Computed values

crystal, symmetry, case, theory, remark, result
Hf2TiSiO8, Cmm2, -, PBE, doubtful, average electron effective mass 1.50 m_0
Ge3SiO8, R-3, +1.2% biaxial strain in the (0001) plane, PBEsol, -, m_h* (harmonic average over directions) 0.659 m_0; strain energy E_s 4.257 meV atom⁻¹; average in-plane stress (tensile positive) 6.923 GPa